Formula; System; Method; Remark; Result
wurtzite-type AlN with yttrium on 25% of the cation sites, filling adjoining basal planes sequentially; stress-free, Al36Y12N48 cell, lowest unconstrained path found for polarization reversal in 48 formula units; HSE06 on r2SCAN+rVV10 geometries; not checked against measurements; ferroelectric switching barrier 35.0 meV per formula unit
polar orthorhombic (Pca21) Hf0.5Zr0.5O2 with Y on 12.5% of the cation sites and F on 6.25% of the anion sites; stress-free, one quasi-random Hf14Zr14Y4O60F4 cell, uniform polarization reversal through the tetragonal structure; HSE06 on r2SCAN+rVV10 geometries; "not checked against measurements; the tetragonal structure is distorted"; ferroelectric switching barrier 42.7 meV per formula unit
Hf0.5Zr0.5O2 (polar orthorhombic Pca2₁) doped with Sr on 6.25% of the cation sublattice and charge-balanced by vacancies on 3.12% of O sites; (001) film at +2% biaxial strain, one quasi-random Hf15Zr15Sr2O62 cell, uniform polarization reversal with oxygen crossing the cation planes, through Pbcm; r²SCAN; not checked against measurements; "ferroelectric switching barrier 149.6 meV per formula unit; energy difference between the reversed and initial states at fixed dopant positions 1.1 meV per formula unit; half the switched polarization along c 67.4 μC/cm2"
ZrO2 (Pca2₁) doped with Ce at 6.25% of the cation sublattice; (111) film at +1% biaxial strain, one quasi-random Zr30Ce2O64 cell, uniform polarization reversal through the tetragonal structure; HSE06 on r2SCAN+rVV10 geometries; not checked against measurements; ferroelectric switching barrier 27.9 meV per formula unit
ZrO2 (polar orthorhombic Pca2₁) doped with Be on 3.12% of the cation sublattice and charge-balanced by vacancies on 1.56% of O sites; (001) film at 0% biaxial strain, one quasi-random Zr31BeO63 cell, uniform polarization reversal through the tetragonal structure; r2SCAN+rVV10; not checked against measurements; "ferroelectric switching barrier 22.4 meV per formula unit; energy difference between the reversed and initial states at fixed dopant positions 4.8 meV per formula unit; half the switched polarization along c 49.0 μC/cm2"
o-ZrO2 (Pca2₁, polar); (101) film at +3% biaxial strain, uniform polarization reversal through the tetragonal structure; LDA; "not checked against measurements; the tetragonal structure is distorted"; "ferroelectric switching barrier 12.3 meV per formula unit; half the switched polarization along c 46.7 μC/cm2"
Hf0.5Zr0.5O2 (polar orthorhombic Pca2₁) doped with Sr on 3.12% of the cation sublattice and charge-balanced by vacancies on 1.56% of O sites; (001) film at -2% biaxial strain, one quasi-random Zr16Hf15SrO63 cell, uniform polarization reversal through the tetragonal structure; r²SCAN; not checked against measurements; "ferroelectric switching barrier 57.6 meV per formula unit; energy difference between the reversed and initial states at fixed dopant positions 34.6 meV per formula unit; half the switched polarization along c 52.6 μC/cm2"
Hf0.5Zr0.5O2 (polar orthorhombic Pca2₁) doped with Ga on 12.5% of the cation sublattice and charge-balanced by vacancies on 3.12% of O sites; (111) film at 0% biaxial strain, one quasi-random Hf14Zr14Ga4O62 cell, uniform polarization reversal with oxygen crossing the cation planes, through Pbcm; GGA-PBEsol; "not checked against measurements; includes an atom's hop to another site"; "ferroelectric switching barrier 134.2 meV per formula unit; energy difference between the reversed and initial states at fixed dopant positions 16.8 meV per formula unit; half the switched polarization along c 75.4 μC/cm2"
Hf0.5Zr0.5O2 (polar orthorhombic Pca2₁) doped with Ba on 3.12% of the cation sublattice and charge-balanced by vacancies on 1.56% of O sites; (001) film at -3% biaxial strain, one quasi-random Zr16Hf15BaO63 cell, uniform polarization reversal with oxygen crossing the cation planes, through Pbcm; LDA; not checked against measurements; "ferroelectric switching barrier 106.6 meV per formula unit; energy difference between the reversed and initial states at fixed dopant positions 0.3 meV per formula unit; half the switched polarization along c 62.8 μC/cm2"
Hf0.5Zr0.5O2 (Pca2₁) doped with Ce at 12.5% of the cation sublattice; (001) film at 0% biaxial strain, one quasi-random Hf14Zr14Ce4O64 cell, lowest unconstrained path found for polarization reversal in 32 formula units; LDA; not checked against measurements; ferroelectric switching barrier 28.1 meV per formula unit
Be/Ti co-substituted wurtzite AlN with cation-site fractions of 4.17% Be and 4.17% Ti; stress-free, one quasi-random Al44Be2Ti2N48 cell, uniform polarization reversal through the layered hexagonal structure; r2SCAN+rVV10; not checked against measurements; "ferroelectric switching barrier 196.0 meV per formula unit; energy difference between the reversed and initial states at fixed dopant positions -0.1 meV per formula unit; half the switched polarization along c 134.1 μC/cm2"
polar orthorhombic (Pca21) HfO2 with Ca on 6.25% of the cation sites and compensating vacancies on 3.12% of the O sites; (001) film at +2% biaxial strain, one quasi-random Hf30Ca2O62 cell, lowest unconstrained path found for polarization reversal in 32 formula units; r2SCAN+rVV10; "not checked against measurements; the path passes a structure below both polar states; its saddle is one of uniform reversal"; ferroelectric switching barrier 32.0 meV per formula unit
wurtzite AlN with Mg on 16.7% of the cation sites and Zr on 16.7% of the cation sites; (0001) film at -2% biaxial strain, one quasi-random Al32Mg8Zr8N48 cell, lowest unconstrained path found for polarization reversal in 48 formula units; GGA-PBEsol; not checked against measurements; ferroelectric switching barrier 69.0 meV per formula unit
Ca/Zr co-substituted wurtzite AlN with cation-site fractions of 8.33% Ca and 8.33% Zr; (0001) film at -2% biaxial strain, one quasi-random Al40Ca4Zr4N48 cell, lowest unconstrained path found for polarization reversal in 48 formula units; r2SCAN+rVV10; not checked against measurements; ferroelectric switching barrier 79.9 meV per formula unit
Sr- and W-codoped o-ZrO2 (Pca2₁), Sr at 6.25% and W at 6.25% of the cation sublattice; stress-free, one quasi-random Zr28Sr2W2O64 cell, uniform polarization reversal with oxygen crossing the cation planes, through Pbcm; HSE06 on r2SCAN+rVV10 geometries; not checked against measurements; ferroelectric switching barrier 142.7 meV per formula unit
o-Hf0.5Zr0.5O2 (Pca2₁, polar); (101) film at +2% biaxial strain, one quasi-random Hf16Zr16O64 cell, uniform polarization reversal through the tetragonal structure; r2SCAN+rVV10; "not checked against measurements; the tetragonal structure is distorted"; "ferroelectric switching barrier 43.4 meV per formula unit; half the switched polarization along c 48.1 μC/cm2; out-of-plane spontaneous polarisation 34.0 μC/cm2"